Sc₃InN₄ (110) (space group P4/mmm) (slab thickness = 9.1 Å) was studied in HSE06+D3(BJ)-ATM, where its E_vac − E_VBM equals 4.4 eV.
Within PBE+D3(BJ), a sheet of As4S3Se3 (space group Cm) (2 layers) (remark: doubtful) is found to have an E_vac − E_CBM of 4.2 eV.